{"formula": "low-density a-InGaZnO4 (ρ = 5.53 g/cm³)", "case": "O atom (neighbours Ga at 2.12 Å (which has 5 O), In at 2.12 Å (6 O), In at 2.17 Å (5 O), In at 2.18 Å (4 O); 3.75 Å from the defect) at an O vacancy with one H 2.6 Å away (charge 0; as H on metal; the missing O was bonded to 4 In; the metals nearest to the vacant site are In at 2.1 Å, In at 2.2 Å, In at 2.6 Å, In at 2.7 Å and Ga at 3.6 Å)", "xc": "HSE06 on r2SCAN geometries", "remark": "a learned potential made the glass; this form is never the stable one in HSE06", "s-channel spin population in the atom's projector augmented-wave sphere [electrons]": 0.004, "l = 1 projected spin population in the atom's PAW augmentation sphere [electrons]": 0.051}